Computed values

1. gaseous VO(OiPr)⁺, doublet, cation of: isopropoxooxovanadium: ωB97X-D3(BJ) shortest V-O distance (center to ligand) 1.536 Å, longest V-O distance (center to ligand) 1.696 Å, O-V-O angle 119 degrees
2. gaseous VO(OMe)⁺, doublet, cation of: methoxooxovanadium: ωB97X-D3(BJ) shortest V-O distance (center to ligand) 1.532 Å, longest V-O distance (center to ligand) 1.700 Å, O-V-O angle 118 degrees